SnSiO4 in Pmn21, (100) surface, 6.0 Å film by DFT (PBE) → electron affinity 6.21 eV
Fe2 Ni1 in I4/mmm, No. 139, neutral v_Fe center, 27-atom supercell at -0.5% equibiaxial strain parallel to (001), Fe-rich growth conditions by r²SCAN+rVV10 (remark: doubtful: it includes the strain energy of another functional's geometry) → formation energy 1.51 eV
Ca1 Cd2 Sr1 in Fm-3m, No. 225 by DFT (PBE) → bulk modulus 28 GPa
cubic KMnF3, Cu_Mn center, Cu doping level: 25% by DFT (PBE) (remark: not the ground state) → net spin moment of the cell 14 μB, largest spin moment on one atom 4.313 μB